Computed values

We ran MACE-MPA-0 (machine-learned potential) on PbSi2N4 (space group Cc) and found that its bulk modulus is 162 GPa.
When Au4NF (space group I-4m2) is calculated with PBEsol, the energy of formation is 0.5 eV per atom.